r2SCAN+D3(BJ) run on W2Mo3S9Se (Cm), sheet, 1 layer (remark: doubtful) finished: hole effective mass (harmonic mean over directions) = 2.762 mₑ
DFT-PBEsol run on GaSb (gallium(III) antimonide), rhodium on the gallium site, sublattice concentration 1/16 (remark: doubtful: the moment doesn't fit the electron count, so bands are partly filled on this k-mesh) finished: total spin moment per cell = 0.664 μ_B, highest spin moment of any atom = 0.169 μ_B
DFT-HSE06 run on CsLaSTe (R3m), Y substituting for La, 1 in 13 finished: substitutional energy = 0.34 eV
optPBE-vdW run on SrMg3SnN4 (Cm), (010) surface, 3.4 Å film finished: ionization potential = 3.76 eV
DFT-HSE06 run on Ta₃WRu₂(101) surface (#123), 12.0 Å thick film finished: calculated Eg = 0.00 eV
DFT-r2SCAN run on CdCN₂ (cadmium carbodiimide) (#166), zinc on the cadmium site, sublattice concentration 1/8 finished: a = 3.510 Å, c-axis length = 14.47 Å, mean distance between the dopant and its 6 nearest neighbours = 2.223 Å, ΔV/V (per-atom volumes) = -2.610 %
HSEsol run on chalcopyrite copper aluminum selenide (#122), ruthenium on the aluminum site, sublattice concentration 1/10 (remark: doubtful) finished: calculated widest DOS gap near the Fermi level EF = 0.793 eV, calculated energy of the lowest unoccupied state relative to the highest occupied state = 0.793 eV [expt.: undoped CuAlSe2 (chalcopyrite, I-42d): band gap 2.7 eV (298 K)]
DFT-HSE06 run on CuIr₃In₈ (#221) finished: calculated Eg = 0.00 eV
DFT-r2SCAN run on Y₈GaTe₄S₃ (#166) finished: a = 8.241 Å, c-axis length = 21.05 Å
DFT-PBEsol run on La₂Y₃ScTe₆ (#2), neutral lanthanum-on-yttrium antisite (site 1 of 2), 36-atom simulation cell finished: electronic DOS in a window of about ±0.4 eV centered on the Fermi energy = 0.670 states/eV per atom
DFT-HSE06 run on Ca4YSe5 (I4/m), (100) surface, 9.2 Å film (remark: doubtful) finished: WF = 2.09 eV
DFT-HSE06 run on Fe3Co2 (P4/mmm), (101) surface, 11.0 Å film finished: net magnetic moment μ = 2.56 Bohr magnetons per atom
DFT (LDA) run on ScPS₄ (scandium thiophosphate), sheet finished: ionization potential = 6.66 eV
DFT-HSE06 run on La2H5 (I41/amd), neutral C interstitial, 28-atom cell finished: electronic DOS in a window of about ±0.4 eV centered on the Fermi energy = 0.004 states/eV per atom
BLYP run on Li6TaNbO8 (P-1) (remark: doubtful: it includes the strain energy of another functional's geometry) finished: Li₃TaO₄–Li₃NbO₄ mixing energy (C2/m endmembers as reference) = -0.135 meV per atom
optB88-vdW run on CaNiGe (P4/nmm), Ga substituting for Ge, 1 in 8 (remark: doubtful: it includes the strain energy of another functional's geometry) finished: substitutional energy = 0.29 eV